DFT results

According to PBEsol ΔSCF on r2SCAN+rVV10 geometries, an I atom (bonded to Ti, and to Si of the surface) of intact adsorbed TiI4 on clean Si-Co-Si trilayer-terminated CoSi2(111) (at a coverage of 0.91/nm²) (remark: not checked against measurements; partly dissociated, with a bond stretched by over 18%; at best metastable, as a reacted form is lower) has a core-level I 3d5/2 binding-energy shift (relative to I bonded to Ti in gaseous titanium tetraiodide, after adding the adsorbate-free surface's work function) of -1.51 eV.